Simulation summary

With PBEsol, we obtain for the (111) face of diamond (C) (H-terminated 8.2 Å slab) an IP of 3.70 eV. With HSE06@PBE, we obtain for a two-dimensional crystal of ordered In0.5Ga0.5Se0.5Te0.5 (R3m, no. 160) (thickness 1 layer) (remark: doubtful) an IP of 5.77 eV. Calculations on a two-dimensional crystal of MoS2 with PBEsol yield an IP of 5.94 eV. Calculations on a two-dimensional crystal of LaOI (P4/nmm, no. 129) (thickness 1 layer) with HSE06@PBE yield an IP of 7.20 eV. As measured, SiO2 (amorphous) has an ionisation energy of 9.4 eV. Calculations on the (001) face of low cristobalite (SiO2) (8.8-Å-thick slab) with HSE06@PBE yield an IP of 9.45 eV. With WC, we obtain for a two-dimensional crystal of Cd2AsPSe6 (remark: doubtful) an IP of 5.80 eV. With PBEsol, we obtain for In2AlAs3(010) surface (Cc, no. 9) (12.8-Å-thick slab) an IP of 4.95 eV. With r²SCAN, we obtain for the (111) surface of diamond cubic Si (Fd-3m) (6.3 Å film, hydrogen-capped) an IP of 5.06 eV.